Calculated properties

We ran BEEF-vdW on Cr3Al in Pm-3n and found that its ΔEf is -0.07 eV atom⁻¹.

When BaVNiP2 in I-4m2 (-1% biaxial strain in the (001) plane) is calculated with DFT (PBEsol), the strain component in the direction normal to (001) is 1.019 %.

When InGa4AlSb6 in Pmm2 is calculated with PET-MAD-S 1.6 (machine-learned potential) (remark: without LO-TO splitting), the highest phonon wavenumber at q = 0 (without LO–TO splitting) is 323 cm^-1.

We ran DFT (PBEsol) on PtPdHgIn in Pmmm (at 4 GPa) and found that its V/N is 16.8 A^3/atom.

We ran DFT (PBEsol) on CsNa2VO4 in I-42m and found that its electron effective mass is 1.74 mₑ.

We ran SCAN+rVV10 on HfV4C4P in I4/mmm and found that its computed bandgap is 0.00 eV.

When MgCd2Sc6Al3 in C2/m is calculated with r2SCAN meta-GGA, the incompressibility is 74 GPa.

When IrIn2 in Fddd (-0.75% uniaxial strain along [100]) is calculated with r2SCAN meta-GGA, the average transverse strain is 0.254 %.

We ran r²SCAN+SOC on Co2Pt7 in P-31m and found that its density of states N(E) averaged over approximately EF ± 0.2 eV is 0.820 states/eV per atom, its largest local magnetic moment (spin contribution) is 2.188 μB and its maximum absolute site-resolved orbital moment m_orb is 0.105 μB.

We ran SCAN+rVV10 on PbSb3 in R-3m and found that its ΔEf is 0.01 eV atom⁻¹.

When Ca2HgO3 in Immm is calculated with HSE06 hybrid DFT, the ΔEf is -2.05 eV atom⁻¹.

We ran PET-OMAD-S (machine-learned potential) on Ti2RuRh5 in I4/mmm and found that its softest optical mode frequency at q = 0 (negative if unstable) is 109.5 cm^-1.